ScHf3N in Pmn21, no. 31 was studied in DFT-r2SCAN, where its magnetic moment equals 0.0 μB/atom.

The (11-23) surface of V3N2 in R-3c was studied in DFT-r2SCAN, where its work function equals 4.3 eV.

Within DFT-r2SCAN, Ca3SnTe4 in R-3m, no. 166 is found to have a density of 4.76 g/cm³, an energy above competing phases of 25 meV/atom and a cohesive energy of 3.81 eV/atom.

Mn9Ga7(101) surface in P4mm, no. 99 was studied in DFT-r2SCAN, where its adsorption energy of whole H2O in r2SCAN equals -0.52 eV.

Ca2Cu7Al3 in P2/m, no. 10 was studied in DFT-r2SCAN, where its volume equals 16 Å³/atom.

Within HSE06, as a correction to r²SCAN+rVV10, chalcopyrite BeSnAs2(110) surface in I-42d, no. 122 is found to have an ionisation energy by HSE06 of 5.25 eV and an electron affinity by HSE06 at the most stable face of 3.93 eV.

Within DFT-r2SCAN, Zn8Ti7TcN16 in P1, no. 1 is found to have a bulk modulus of 170 GPa.

Within r²SCAN+U, ZnMn2F6 in P42/mnm, no. 136 is found to have a volume of 13 Å³/atom.

La5RuPb3 in P63/mcm, no. 193 was studied in DFT-r2SCAN, where its volume equals 33 Å³/atom.

Al2SiTe in I-42d, no. 122 was studied in the study of doping limits (r²SCAN+rVV10, against HSE06's band edges), where its n-type doping limit below the conduction-band bottom equals 0.04 eV and its p-type doping limit above the valence-band top equals 0.50 eV.

Within DFT-r2SCAN, Y3Ni19B10(010) surface in C2/m, no. 12 (no spin) is found to have a surface energy of 2.1 J/m2.

La2Bi4O9 in C2, no. 5 was studied in r²SCAN+rVV10, where its magnetic moment equals 0.0 μB/atom.